DFT results

According to r²SCAN+rVV10, CsAgTeS3 (P21/c) has a net magnetic moment μ of 0.00 μB/atom. At the r²SCAN+rVV10 level, tetragonal B₂La₂N₂Ni₂OSr (I4/mmm) shows a formation energy of -1.44 eV/atom. According to r2SCAN, hexagonal CNZr₂ (P6₃/mmc) has a net magnetic moment μ of 0.00 μB/atom. At the r2SCAN level, Gd2Ni2O7 (Fd-3m) (remark: the magnetic order is undecided) shows a largest atom-resolved magnetic moment of 6.78 μB, a μ0M of 0.00 T and an energetic preference for ferromagnetism over the lowest-lying alternative ordering of -3 meV per magnetic atom. At the r2SCAN level, orthorhombic BCr (Cmcm) shows a largest atom-resolved magnetic moment of 0.60 μB, a μ0M of 0.00 T, an abs(P(EF)) of 0.00 % and an energetic preference for ferromagnetism over the lowest-lying alternative ordering of -8.1 meV per magnetic atom. At the r2SCAN level, Ga12O17 (C2/m) shows a shear modulus of 76 GPa and an elastic modulus of 198 GPa. At the r2SCAN level, cubic Li₂Pt₃ (P4₃32) shows a formation energy of -0.51 eV/atom. At the HSE06 level, monoclinic N₃WY (C2/c) shows a net magnetic moment μ of 0.00 μB/atom. At the HSE06 level, orthorhombic IrO₄P (Cmcm) shows a calculated bandgap of 2.83 eV. At the r²SCAN+rVV10 level, orthorhombic GaO₄Sb (P2₁2₁2) shows an energy separation to the next conduction band at the CBM of 4.25 eV, a minimum energy spacing between the highest and second-highest valence bands near the band edge of 0.00 eV, a smallest principal effective mass of holes of 4.36 m_0, a hole effective mass in the heaviest direction of 10.97 m_0, an abs(Ev↑ − Ev↓) of 0.00 eV and a VB1–VB2 splitting at the VBM of 0.09 eV. According to r2SCAN, orthorhombic AlHf₃N (Cmcm) has a shear modulus of 107 GPa and an elastic modulus of 264 GPa. As measured, AlHf3N (phase not stated) has a shear modulus of 100 GPa (ceramic) and a Young's modulus of 246 GPa (ceramic). According to HSEsol, tetragonal Mg₁₆SrTe₃₂Zn₁₅ (P4̄2m) has a formation energy of -0.81 eV/atom.